DFT results

- hydroxylated (101) face of α-cristobalite SiO$_{2}$ with 4.9 OH nm⁻² present as single silanols, band of the symmetric N-C stretch of CH3 bonded to N (one mode per cell) at the reacting site after the step O-H* + SiMe2(NMe2)2 → O-SiMe2(NMe2)* + HNMe2, 1.6 nm² per periodic cell: rev-vdW-DF2 (remark: the product may have lower forms) average length of the stretching bonds 1.475 Å
- β-Si$_{3}$N$_{4}$(0001) with surface densities of 6.0 nm⁻² for NH$_{2}$ and 6.0 nm⁻² for NH, band of the N-H stretch of weakly hydrogen-bonded NH bonded to Hf and Si (one mode per cell) at the reacting site after the step N-Hf(NH2)(NEtMe)2* + NH3 → N-Hf(NH2)2(NEtMe)* + HNEtMe (earlier: Hf(NEtMe)4 binds at N-H and loses NEtMe as HNEtMe, then NH3 replaces the grafted group's NEtMe with NH2, releasing HNEtMe), 1.5 nm² per periodic cell: rev-vdW-DF2 (remark: the product may have lower forms) average length of the stretching bonds 1.024 Å
- OH-terminated amorphous InGaZnO$_{4}$ (6.9 OH nm⁻²), band of the symmetric C-H stretch of CH3 bonded to Ga (one mode per cell) at the reacting site after the step O-GaMe2* + H2O → O-GaMe(OH)* + CH4 (earlier: GaMe3 binds at O-H and loses Me as CH4), 1.2 nm² per periodic cell: PBEsol (remark: one small patch, and a learned potential made the glass; the product may have lower forms) average length of the stretching bonds 1.101 Å
- clean Si(001)-(2×1) surface, band of the Sn-H stretch of SnH3 bonded to Ge (one mode per cell) at the reacting site after the step SnH4(g) → SnH3* + H* (at neighbouring atoms of two dimers in one row (bare Ge and bare Ge)), 2.4 nm² per periodic cell: PBEsol (remark: the product may have lower forms) average length of the stretching bonds 1.713 Å
- O/Ru(0001) at θ = 1/4 ML, hcp hollow sites, (2×2), band of the C-H stretch of CH3 bonded to C (the higher in wavenumber of 2 such; one mode per cell) at the reacting site after the step ZnEt2 → ZnEt* + Et*, 1.0 nm² per periodic cell: r2SCAN+rVV10 (remark: the product may have lower forms) average length of the stretching bonds 1.097 Å, Cartesian harmonic force constant k coupling the two atoms along their bond 29.1 eV/Å²
- (0001)-oriented α-Al$_{2}$O$_{3}$ with a hydroxylated surface (15.3 bridging OH sites/nm²), band of the O-H stretch of hydrogen-bonded OH bonded to two Al (the lower in wavenumber of 2 such; one mode per cell) at the reacting site after the step O-SiMe3* + ZnEt2 → O-ZnEt* + SiMe3Et (earlier: SiMe3(NMe2) binds at O-H and loses NMe2 as HNMe2), 1.4 nm² per periodic cell: rev-vdW-DF2 (remark: the product may have lower forms) average length of the stretching bonds 0.991 Å
- OH-terminated amorphous HfO$_{2}$ (6.7 OH nm⁻²), band of the O-H stretch of hydrogen-bonded OH bonded to two Hf (one mode per cell) at the reacting site before the step O-HfCl3* + H2O → O-HfCl2(OH)* + HCl (earlier: HfCl4 binds at O-H and loses Cl as HCl), 1.2 nm² per periodic cell: r2SCAN+rVV10 (remark: one small patch, and a learned potential made the glass) average length of the stretching bonds 1.028 Å, Cartesian harmonic force constant k coupling the two atoms along their bond 22.9 eV/Å², hydrogen-bonded H···O separation 1.45 Å
- Mo(110) (clean), band of the symmetric Mo-C stretch of CH3 bonded to three Mo (one mode per cell) at the reacting site after the step AlMe3 → AlMe2* + Me*, 1.1 nm² per periodic cell: r2SCAN+rVV10 (remark: the product may have lower forms) average length of the stretching bonds 2.345 Å, Cartesian harmonic force constant k coupling the two atoms along their bond 3.7 eV/Å²
- Ir(111) (clean), band of the antisymmetric N-H stretch of NH2 bonded to two Ir (2 modes per cell) at the reacting site after the step N2H4 → NH2* + NH2* (N2H4 dissociates at its N-N bond), 1.0 nm² per periodic cell: rev-vdW-DF2 (remark: the product may have lower forms) average length of the stretching bonds 1.026 Å
- hydroxylated h-La$_{2}$O$_{3}$(0001) (10.0 OH nm⁻²), band of the O-H stretch of weakly hydrogen-bonded OH bonded to three La (the lower in wavenumber of 2 such; one mode per cell) at the reacting site before the step O-H* + O-HfCl3* → (O)2HfCl2* + HCl (earlier: HfCl4 binds at O-H and loses Cl as HCl), 1.2 nm² per periodic cell: rev-vdW-DF2 (remark: one of several forms of this termination) average length of the stretching bonds 0.980 Å
- Si$_{0.5}$Ge$_{0.5}$(100) decorated with OH on each dimer's Si atom and H on its Ge atom, zigzag along the row, band of the Si-O stretch of OH bonded to Si (mixed with the bend of OH bonded to Si; motion of the slab's own bonds; the lower in wavenumber of 2 such; 2 modes per cell) at the reacting site before the step O-H* + Hf(NMe2)4 → O-Hf(NMe2)3* + HNMe2, 1.2 nm² per periodic cell: r2SCAN+rVV10 (remark: one random arrangement of the alloy) average length of the stretching bonds 1.660 Å, Cartesian harmonic force constant k coupling the two atoms along their bond 24.4 eV/Å², proportion of the band due to the named motion 56 %
- W(110) (clean), band of the C-O stretch of O bonded to C and W (one mode per cell) at the reacting site after the step Mo(CO)6 → Mo(CO)5* + CO*, 1.1 nm² per periodic cell: r2SCAN+rVV10 (remark: the product may have lower forms) average length of the stretching bonds 1.305 Å, Cartesian harmonic force constant k coupling the two atoms along their bond 31.7 eV/Å²